Simulation summary

Formula	System	Method	Remark	E_slab+ads − E_slab − E_ads,free [eV]
CF3 adsorbed on the α-cristobalite SiO2 (101) surface with 2.4 OSiMe3 nm⁻² and 2.4 OH nm⁻²	coverage 0.61 × 10¹⁴ cm⁻², molecular state	HSE06-D3//r2SCAN+rVV10	not checked against measurements; one of several forms of this termination; at best metastable, as a reacted form is lower in r2SCAN+rVV10	-0.18